DFT results

## sodium lutetium sulfide (NaLuS2) (space group R-3m, #166)
revPBE results
computed band gap: 2.42 eV

## lithium tantalum niobium oxide (Li2TaNbO6) (space group C2, #5)
PBE results
computed band gap: 3.82 eV